DFT results

Formula, Space group, Case, Functional, Remark, Result
ordered In0.4Al0.6P0.4As0.6, "Cm, no. 8", "neutral Al on the P site (next to 4 Al), 30-atom supercell, referenced to the pure elements", DFT-PBEsol, -, defect formation enthalpy ΔHf 3.7 eV
Zn2Ni3Hf, "P-3m1, no. 164", "substitutional Cu on the Zn site (next to 3 Hf, 8 Ni and 3 Zn), on 1 of 12 sublattice sites", AM05, -, electronic density of states near the Fermi level (within about 0.4 eV) 0.610 states/eV per atom
BiIn5, "R32, no. 155", "neutral interstitial O, supercell of 24 atoms, under indium-rich conditions", DFT-r2SCAN, doubtful: it includes the strain energy of another functional's geometry, defect formation enthalpy ΔHf -2.2 eV
Au2AgK3As2, "C2/m, no. 12", -, DFT-HSE06, -, cell volume per atom 28 Å³ per atom
Sr2Cu3O5, Cmmm, "In substituting for Sr, 1 in 8", SOGGA, doubtful: it includes the strain energy of another functional's geometry, substitution energy E_sub 3.3 eV
wolframite-type gallium tantalate, -, "substitutional Ni on the Ta site, on 1 of 4 sublattice sites", DFT-PBEsol, -, substitution energy E_sub 10.0 eV
GaIn2Mg6, "P-62m, no. 189", "neutral interstitial C, 27-atom supercell, referenced to the pure elements", DFT-HSE06, doubtful: it includes the strain energy of another functional's geometry, defect formation enthalpy ΔHf 2.4 eV
RhLiNa2H6, "Fm-3m, no. 225", -, DFT-HSE06, -, formation energy per atom -0.4 eV per atom